crystal & case & functional & remark & result \\
\hline
V_O with added H near the a-HfO$_2$/a-InGaZnO$_4$ interface & 1.1 angstroms inside the HfO$_2$ (amorphous) from interface 1 & HISS & one site in one model; the defect moves or rebonds away from this site; a lower state of another sort isn't counted; a lower structure may be missing; the passivant doesn't stay bonded at the defect; its depth differs with its charge; not checked against measurements & H binding energy at fixed charge state q = +2 (free-atom reference, positive = bound) -0.63 eV \\
reaction Ru(tmm)(CO)3* → Ru(CH2C(CH)CH2)(CO)3* + H* on Al-terminated RuAl(100) precovered with 3.1 CH3CH(CH2)CH3 per nm² & 1.61 nm² cell, tmm: trimethylenemethane & rev-vdW-DF2 & - & C-H bond length in the transition state (breaking bond) 1.72 Å; TS imaginary mode frequency with a frozen slab (absolute value) 829 1/cm; transition-state net Bader charge of the adsorbate -2.55 e; ΔZPE‡ (forward) -0.16 eV \\